{"formula": "amorphous SiO2 with 4.1 OH per nm², carrying the product of Ru(chd)(CO)3 → Ru(chd)(CO)2* + CO", "case": "H2 adsorbed, lateral cell area: 1.45 nm²", "xc": "r²SCAN+rVV10", "remark": "not checked against measurements; one patch of a glass that a learned potential made; the precursor's own reaction is doubtful; the slab has a lower form", "adsorption energy for molecular (undissociated) adsorption, negative if favourable [eV]": -0.01}
{"formula": "Pt/Ru(0001) (single adatom, 1 ML H in fcc hollows)", "xc": "r²SCAN+rVV10", "remark": "a lower site may have been missed; the adatom is metastable, as it's lower once it enters or rearranges the surface", "shortest adatom–H bond length at the global-minimum site [Å]": 1.87, "adatom height at the lowest-energy site, relative to the outermost atom of the clean surface [Å]": 1.10, "net Bader charge at the lowest-energy adsorption site [e]": -0.16, "abs(μ_spin) on the adatom (Hirshfeld, lowest site) [μ_B]": 0.00}
{"formula": "a-InGaZnO (In:Ga:Zn = 2:2:1)", "case": "O atom (bonded to 1 In and 2 Ga; 2.03 Å from the defect) at interstitial H (charge +1; as a hydroxyl; nearest metals Ga at 2.4 Å, Zn at 2.6 Å, In at 2.7 Å, Ga at 2.8 Å and In at 2.9 Å)", "xc": "r2SCAN", "remark": "such values missed their lab check; a learned potential made the glass", "C_Q(¹⁷O) [MHz]": -4.91, "EFG asymmetry parameter η": 0.82}
{"formula": "surface-bound SiF₃N(CH₃)₂ on PtSi (011) in the b < a < c axis setting, Si-terminated", "xc": "rev-vdW-DF2", "ΔE_ZPE,ads [eV]": 0.05, "Bader net charge Q_ads [e]": -0.03, "ΔWF on adsorption, 1.58 nm² per adsorbate [eV]": -0.76, "highest harmonic wavenumber of the adsorbate [1/cm]": 3038}
{"formula": "gas-phase reaction Cu(nacnac)(thf) → Cu(nacnac) + THF", "case": "nacnac: N,N'-dimethyl-2,4-pentanediiminato, thf: tetrahydrofuran", "xc": "PBE0-D3(BJ)", "r(Cu-O), leaving ligand, reactant geometry [Å]": 2.113, "total Wiberg-Mayer bond index to the leaving ligand": 0.14, "relaxed force constant of the dissociating bond [N/m]": 45, "q_Bader(leaving ligand) in the reactant [e]": 0.03, "ΔE_elec for dissociation into unrelaxed fragments [kJ mol⁻¹]": 60}
{"formula": "ionizing electron–ZrCl(OH)₃ collision in the gas phase that yields the ZrCl(OH)₂ cation, a neutral OH fragment and 2 free electrons", "xc": "ωB97M-V//ωB97X-D3(BJ)", "remark": "not checked against measurements", "thermodynamic threshold (T = 0 K) [eV]": 12.25}
{"formula": "amorphous HfO2 with 6.7 OH per nm²", "case": "reaction [C6H6N]* + HfCp2Cl2 → Cl* + [C6H6N]Hf(C5H5)2Cl (HfCp2Cl2 = dichlorobis(cyclopentadienyl)hafnium) at a full inhibitor layer of aniline (bound by aniline + OH* → C6H6N* + H2O; 4.2 per nm²), less one molecule per cell,, 1.19 nm² cell", "xc": "r²SCAN+rVV10", "remark": "not checked against measurements; one patch of a glass that a learned potential made", "E(adsorbed products) − E(separated reactants) [eV]": -0.86, "ΔE, separated reactants → separated products [eV]": 0.40}
{"formula": "F-terminated Si(111) with one F per top-layer Si atom", "case": "etch step (*Si)2SiF2 + HF(g) → (*Si)SiF3 + *SiH (HF breaking the Si-Si back bond; once the site has reacted with 1 F2), lateral cell area of 1.15 nm²", "xc": "r²SCAN+rVV10", "remark": "this method missed its lab check on barriers; an adsorbed atom starts beneath the surface; other bonds change too", "transition-state energy relative to the final state, E_TS − E_FS [eV]": 2.21}